Calculated properties

hexagonal Nb$_2$PdAl$_3$ [P6$_3$/mmc] was studied in GGA-PBEsol, where its volume per atom equals 15.4 Å^3/atom.
Within mBEEF, a substitutional P impurity at the C site (PC) (next to 3 Hf and 3 Zr) in rhombohedral Hf$_2$Zr$_3$C$_2$N$_3$ [R3m] (site fraction 1/8) is found to have a density of electronic states g(E) within roughly 0.4 eV on either side of the Fermi level of 0.243 states/eV per atom.
Within HSE06+D3(BJ), monoclinic Te$_3$As$_4$ [C2/m] is found to have a calculated band gap of 0.00 eV.
A neutral missing Hf atom (VHf) in tetragonal Hf$_4$NiAl [P4/mcc] (24-atom host supercell) was studied in GGA-PBEsol, where its density of electronic states g(E) within roughly 0.4 eV on either side of the Fermi level equals 1.066 states/eV per atom.
A neutral O vacancy in Li3BaTa4O12 [Im-3] (40-atom cell) was studied in r²SCAN, where its mean outward NN displacement Δr around the defect equals 0.070 angstrom and its maximum atomic displacement in the host lattice equals 0.178 angstrom.
Within PET-MAD-S 1.6 (machine-learned potential), NbRu2Li [Fm-3m] is found to have a volume per atom of 14.1 Å^3/atom.
monoclinic Hf$_3$ZrTiSe$_{10}$ [Cm] was studied in r²SCAN (remark: doubtful: it includes the strain energy of another functional's geometry), where its formation energy per atom equals -1.50 eV/atom.
Within HSE, tetragonal Sc$_4$Ir$_3$Ni [I4/mmm] is found to have a density of electronic states g(E) within roughly 0.4 eV on either side of the Fermi level of 0.307 states/eV per atom.